Simulation summary

With LDA, we obtain for SbSeI (antimony selenide iodide) (#62) a CBM effective mass of 0.24 mₑ.
With r²SCAN, we obtain for Cd5SSe4 (Imm2) a CBM effective mass of 0.10 mₑ.
Calculations on SnGeS₂Se₂ (#12) with GLLB-SC yield a CBM effective mass of 0.46 mₑ.
With GGA-PBEsol, we obtain for VGaBa₂O₆ (#225) a CBM effective mass of 1.57 mₑ.